DFT results

r2SCAN+rVV10 run on NO adsorbed on the hydroxylated (1̄11) surface of monoclinic HfO₂ carrying 2.3 terminal OH, 2.3 bridging OH and 2.3 H₂O per nm², coverage 0.76 × 10¹⁴ cm⁻², molecular state finished: shortest bond from adsorbate N to surface Hf = 2.45 Å, largest change in N-O bond length on adsorption = -0.001 Å